Crystal & Symmetry & System & Method & Computed lowest direct band-gap energy E$_{dir}$ [eV] \\
\hline
In$_2$AlGaO$_6$ & R3, rhombohedral & +2.25% shear strain between [1-100] and [0001] & DFT (PBEsol) & 2.139 \\